First-principles data

monoclinic AgAu3Sn (#15) / DFT-r2SCAN / enthalpy of formation: 0.0 eV atom⁻¹
cubic Ni7Pb (#225) / PET-OMat-S (machine-learned potential) / enthalpy of formation: 0.2 eV atom⁻¹
rhombohedral Bi6O8S (#148) / DFT-PBEsol / enthalpy of formation: -1.1 eV atom⁻¹
orthorhombic Na2TlBr3 (#71) / DFT-PBEsol / enthalpy of formation: -1.4 eV atom⁻¹
CsBrI6 (C2/m) / DFT-PBEsol / enthalpy of formation: -0.7 eV atom⁻¹
cubic Sn6SiO8 (#216) / DFT-PBEsol / enthalpy of formation: -1.6 eV atom⁻¹
trigonal Ni2Cu3 (#164) / RPA@r²SCAN / enthalpy of formation: 0.3 eV atom⁻¹
rhombohedral Sc2TiInO6 (#146) / MACE-MPA-0 (machine-learned potential) / enthalpy of formation: -3.0 eV atom⁻¹
orthorhombic Ti3SiC (#63) / r²SCAN+SOC / enthalpy of formation: -0.9 eV atom⁻¹
tetragonal Ni2GeSi (#129) / rSCAN (remark: doubtful: it includes the strain energy of another functional's geometry) / enthalpy of formation: -0.3 eV atom⁻¹
rhombohedral LiTiPb2O6 (#146) / DFT-r2SCAN / enthalpy of formation: -1.9 eV atom⁻¹
TlAsP2S6 (P21) / DFT-PBEsol / enthalpy of formation: -0.3 eV atom⁻¹
tetragonal Ta3Pt2 (#139) / TM / enthalpy of formation: -0.5 eV atom⁻¹
orthorhombic Na3BrI2 (#44) / PET-OMat-S (machine-learned potential) / enthalpy of formation: -1.4 eV atom⁻¹
IrPtCuAl6 (P4mm) / BLYP (remark: doubtful: it includes the strain energy of another functional's geometry) / enthalpy of formation: -0.6 eV atom⁻¹
monoclinic PdSnBiSb (#6) / MACE-MPA-0 (machine-learned potential) (remark: doubtful: it relaxed to a cell whose proportions differ from the given one's by over 8%) / enthalpy of formation: 0.0 eV atom⁻¹
rhombohedral Ag3CuF8 (#166) / rSCAN (remark: doubtful: it includes the strain energy of another functional's geometry) / enthalpy of formation: -1.4 eV atom⁻¹
orthorhombic Ba4Zr4O11 (#38) / MACE-MPA-0 (machine-learned potential) (remark: doubtful) / enthalpy of formation: -3.2 eV atom⁻¹
Al2PSb (Ama2) / rSCAN (remark: doubtful: it includes the strain energy of another functional's geometry) / enthalpy of formation: -0.5 eV atom⁻¹
orthorhombic Nb2CoRu3 (#65) / DFT (LDA) (remark: doubtful: it includes the strain energy of another functional's geometry) / enthalpy of formation: -0.2 eV atom⁻¹
tetragonal Y2S2Te (#139) / DFT-r2SCAN / enthalpy of formation: -1.9 eV atom⁻¹
monoclinic MnCoLiAu6 (#8) / DFT-HSE06 (remark: doubtful: it includes the strain energy of another functional's geometry) / enthalpy of formation: -0.2 eV atom⁻¹
orthorhombic Cu2InSn (#59), P21/m starting geometry / DFT (LDA) (remark: doubtful: it includes the strain energy of another functional's geometry) / enthalpy of formation: 0.1 eV atom⁻¹
rhombohedral Ta2MoSi5C8 (#160) / DFT-r2SCAN / enthalpy of formation: 0.0 eV atom⁻¹